First-principles data

crystal  space group  functional  remark  formation energy per atom [eV per atom]
hexagonal TaRuGe  P-6m2  PET-MAD-S 1.6 (machine-learned potential)  -  -0.4
monoclinic MoTiSiGe3  C2  rev-vdW-DF2  doubtful: it includes the strain energy of another functional's geometry  -0.2
SrCuIn2Ge  I4mm  r2SCAN+SOC  -  -0.4
tetragonal SrAu2ZnGa  I-4m2  TM  -  -0.4
monoclinic CsInI2  C2/c  r²SCAN  -  -1.2
orthorhombic In2BiSbO8  Immm  r²SCAN  -  -1.5
rhombohedral Ti3Mo3IrCu  R3  r²SCAN  -  -0.3
tetragonal Ni2SnIn  P4/mmm  optB88-vdW  -  0.0